Computed values

HfS8TiZr2, V_S× center (site 1 of 8) in a sheet, 36-atom supercell, elemental reference states by HSE06 (remark: doubtful: it includes the strain energy of another functional's geometry) => formation energy 3.34 eV
Y3Zn2Ga (P4/mmm), neutral O interstitial, 24-atom cell, from the pure elements by LDA (remark: doubtful: it includes the strain energy of another functional's geometry) => formation energy -5.03 eV
Sc3C2 (P-3m1), neutral Sc vacancy (3-fold site), 35-atom cell, C-rich by r2SCAN => formation energy 4.17 eV
AsITe (No. 11), As_I× center, 24-atom supercell, elemental reference states by LDA (remark: doubtful: it includes the strain energy of another functional's geometry) => formation energy 2.61 eV
TaWSe4 (P-6m2), neutral Se interstitial, 24-atom cell, from the pure elements by rev-vdW-DF2 (remark: doubtful: the cells may differ in a second way, such as a distortion that only some of them made, so their differences needn't come from the stated change) => formation energy 2.61 eV
FeCl4 (iron(IV) chloride) (No. 65), Fe_Cl× center (1-fold site), Cl-rich limit, 30-atom supercell by optB88-vdW (remark: doubtful: it includes the strain energy of another functional's geometry) => formation energy 4.08 eV
F5Fr4Tl (No. 79), Fr_Tl× center, 40-atom supercell, elemental reference states by r2SCAN => formation energy -1.69 eV
Mo2PtRh (No. 25), V_Pt× center, 32-atom supercell, elemental reference states by r2SCAN => formation energy 3.72 eV
SScSe (No. 2), V_S× center, 36-atom supercell, elemental reference states by r2SCAN => formation energy 2.61 eV
Al3GaIn2Sb6 (No. 1), V_Sb× center (site 3 of 3), 36-atom supercell, elemental reference states by PET-OMAD-S (machine-learned potential) => formation energy 2.65 eV
Ag2Ga2STe3 (No. 5), V_Ag× center, 32-atom supercell, elemental reference states by MACE-MPA-0 (machine-learned potential) => formation energy 0.37 eV
PbSeSnTe (No. 25), V_Se× center (next to 4 Pb and 2 Sn), 32-atom supercell, elemental reference states by PBEsol => formation energy 2.06 eV
Al4NbNi2Ru3 (No. 38), V_Al× center (next to 6 Al, 2 Ni and 6 Ru), 40-atom supercell, elemental reference states by HSE06 (remark: doubtful: it includes the strain energy of another functional's geometry) => formation energy 3.70 eV
Zr2C (P-3m1), neutral Zr interstitial, 27-atom cell, C-rich by rev-vdW-DF2 (remark: doubtful: it includes the strain energy of another functional's geometry) => formation energy 5.55 eV
AgCo6Cu (No. 12), Ag_Co× center (next to 3 Ag, 8 Co and 1 Cu), 32-atom supercell, elemental reference states by MACE-MPA-0 (machine-learned potential) => formation energy 0.63 eV
B3V (No. 166), Vac_V× center, V-rich limit, 32-atom supercell by PBEsol => formation energy 5.40 eV